[PBEsol + Boltzmann transport with a constant mean free path] AlB2-type BaGa2 [P6/mmm], geometry optimized at the r²SCAN level (remark: the same calculation in r2SCAN missed its lab check; the mean Hall coefficient's sign depends on the scattering that is assumed; so anisotropic that a polycrystal's value can lie far from the mean): ordinary weak-field Hall coefficient at 295 K (negative if electron-like) (field along a) = -13.6 ×10⁻¹⁰ m³/C, ordinary weak-field Hall coefficient at 295 K (negative if electron-like) (field along c) = 8.93 ×10⁻¹⁰ m³/C, ordinary weak-field Hall coefficient at 295 K (negative if electron-like) (averaged over directions) = -6.10 ×10⁻¹⁰ m³/C